1T'-tantalum(IV) telluride (space group No. 12), under biaxial strain of -1.5% in the (001) plane
functional: r2SCAN
DOS within ~0.2 eV of E$_{F}$: 0.334 states/eV per atom

tetragonal chromium vanadium hafnium nitride CrVHfN$_{3}$ (space group No. 107)
functional: PBEsol
remark: doubtful
DOS within ~0.2 eV of E$_{F}$: 0.507 states/eV per atom
DOS spin polarization near E$_{F}$: -27.34 %
maximum local spin moment: 2.195 μB

trigonal cobalt nickel silicide CoNi$_{2}$Si$_{6}$ (space group No. 164)
functional: PBEsol
DOS within ~0.2 eV of E$_{F}$: 0.192 states/eV per atom

VSnTe4 (space group P3m1)
functional: r2SCAN
DOS within ~0.2 eV of E$_{F}$: 0.650 states/eV per atom
DOS spin polarization near E$_{F}$: 53.97 %
maximum local spin moment: 1.895 μB

tetragonal LaTi$_{2}$S$_{4}$I (space group No. 123)
functional: PBEsol+SOC
DOS within ~0.2 eV of E$_{F}$: 0.571 states/eV per atom

hexagonal Pd-Fe compound PdFe (space group No. 187)
functional: SCAN
DOS within ~0.2 eV of E$_{F}$: 0.959 states/eV per atom
mean Fermi speed: 3.350 10⁵ m/s
DOS spin polarization near E$_{F}$: -74.29 %
maximum local spin moment: 3.054 μB
expt.: PdFe (CuAu (L1_0) type, ordered, P4/mmm): ordered moment = 2.9 μB (for Fe, extrapolated to 0 K, neutron diffraction and magnetization)

trigonal barium titanium niobium sulfide Ba$_{2}$TiNbS$_{6}$ (space group No. 164), -2.4% [1$\bar{1}$00] uniaxial strain, lateral dimensions fixed
functional: PBEsol
remark: doubtful
DOS within ~0.2 eV of E$_{F}$: 0.114 states/eV per atom

tetragonal HfNbCN (space group No. 123)
functional: PBE
DOS within ~0.2 eV of E$_{F}$: 0.344 states/eV per atom
mean Fermi speed: 8.218 10⁵ m/s

tetragonal Pd-Co-Ga-Al compound PdCoGaAl (space group No. 99)
functional: rSCAN
DOS within ~0.2 eV of E$_{F}$: 0.311 states/eV per atom
mean Fermi speed: 6.818 10⁵ m/s
DOS spin polarization near E$_{F}$: 8.55 %
maximum local spin moment: 0.946 μB

hexagonal Ni-In compound NiIn$_{3}$ (space group No. 194)
functional: LDA
remark: doubtful
DOS within ~0.2 eV of E$_{F}$: 0.459 states/eV per atom

Mg2SnHgO4 (space group R3m, no. 160), fixed Mg2GeHgO4 cell
functional: LDA
DOS within ~0.2 eV of E$_{F}$: 0.198 states/eV per atom

FeVS$_{2}$Te$_{2}$, isolated sheet
functional: MS2
DOS within ~0.2 eV of E$_{F}$: 0.231 states/eV per atom
DOS spin polarization near E$_{F}$: 22.52 %
maximum local spin moment: 0.575 μB

ZnCo3C (space group Pm-3m)
functional: PBE
DOS within ~0.2 eV of E$_{F}$: 0.753 states/eV per atom
DOS spin polarization near E$_{F}$: -57.83 %
maximum local spin moment: 0.381 μB

rhombohedral titanium vanadium tantalum carbide Ti$_{2}$VTa$_{2}$C$_{5}$ (space group No. 166), under biaxial strain of -0.75% in the (0001) plane
functional: r2SCAN
remark: doubtful: the k-mesh, or the interpolation on it, may be too coarse
DOS within ~0.2 eV of E$_{F}$: 0.311 states/eV per atom

SnGeTe2 (space group Pmn21)
functional: rev-vdW-DF2
remark: doubtful
DOS within ~0.2 eV of E$_{F}$: 0.037 states/eV per atom

niccolite (nickel monoarsenide)
functional: PBEsol
DOS within ~0.2 eV of E$_{F}$: 0.563 states/eV per atom
mean Fermi speed: 5.435 10⁵ m/s

hexagonal Co-Ag compound CoAg (space group No. 194)
functional: PBE
DOS within ~0.2 eV of E$_{F}$: 1.015 states/eV per atom
mean Fermi speed: 3.372 10⁵ m/s
DOS spin polarization near E$_{F}$: -71.16 %
maximum local spin moment: 1.812 μB

C49 HfSi2 (space group Cmcm)
functional: WC
DOS within ~0.2 eV of E$_{F}$: 0.221 states/eV per atom

lutetium niobium selenide LuNbSe$_{4}$, isolated sheet, +1.5% in-plane uniaxial strain perpendicular to the shortest lattice vector
functional: PBEsol
DOS within ~0.2 eV of E$_{F}$: 0.151 states/eV per atom
total energy per atom referenced to zero strain: 1.686 meV atom⁻¹
uniaxial stress (tension positive): 0.848 N/m

TaGe2 (space group P6222), +3% uniaxial strain along [0001]
functional: optB88-vdW
DOS within ~0.2 eV of E$_{F}$: 0.420 states/eV per atom
uniaxial tensile stress (negative in compression): 9.503 GPa

orthorhombic Ru-Pt-Ag compound Ru$_{5}$Pt$_{3}$Ag$_{2}$ (space group No. 65)
functional: RPBE
DOS within ~0.2 eV of E$_{F}$: 1.449 states/eV per atom
DOS spin polarization near E$_{F}$: -0.83 %
maximum local spin moment: 0.420 μB

cubic perovskite strontium cobaltate (space group No. 221)
functional: LDA+U
DOS within ~0.2 eV of E$_{F}$: 0.554 states/eV per atom
DOS spin polarization near E$_{F}$: -61.88 %
maximum local spin moment: 2.345 μB
expt.: ordered moment = 2.5 μB (cubic perovskite, single crystal, for Co, high-pressure synthesis)

orthorhombic ordered W$_{0.5}$Mo$_{0.5}$Ni (space group No. 25)
functional: PBEsol
DOS within ~0.2 eV of E$_{F}$: 0.849 states/eV per atom

hexagonal barium copper selenide Ba$_{2}$CuSe$_{3}$ (space group No. 174)
functional: SCAN
DOS within ~0.2 eV of E$_{F}$: 0.994 states/eV per atom